Computed values

Crystal & Case & Method & Remark & Result \\
\hline
thermal ALD of Ru on Ru(10-15) from alternating pulses of (EtCp)2Ru and NH$_{3}$ & doses: 10 Pa for 2 s then 100 Pa for 10 s, with 5 s purges & a mean-field microkinetic model on RPBE//rev-vdW-DF2 (worse than guessing on published processes) & this model missed its lab check; every site acts as a step edge in the model; the precursor already loosens a ligand as it lands; the model has no sink for the precursor's carbon, so any that stays limits growth; no growth of Ru, with solid C favoured; that may be false, as this functional puts deposition too far uphill & net GPC (Ru, 200 °C) 0.00 atoms/nm² \\
thermal ALD of RuSi on Ru/Si-terminated CsCl-type RuSi(110) from Ru(EtCp)2, then SiHCl3, then H2 & doses: 10 Pa for 2 s then 100 Pa for 10 s then 100 Pa for 10 s, with 5 s purges & a mean-field microkinetic model on RPBE//rev-vdW-DF2 (worse than guessing on published processes) & this model missed its lab check; growth from the precursor alone may be false; the model has no sink for the precursor's carbon, so any that stays limits growth; some by-products' volatility is assumed; no growth of RuSi; that may be false, as this functional puts deposition too far uphill & net GPC (Ru, 100 °C) 0.00 atoms/nm²; net GPC (Si, 100 °C) 0.00 atoms/nm²; net GPC (Ru, 200 °C) 0.00 atoms/nm²; net GPC (Si, 200 °C) 0.00 atoms/nm²; net GPC (Ru, 300 °C) 0.00 atoms/nm²; net GPC (Si, 300 °C) 0.00 atoms/nm² \\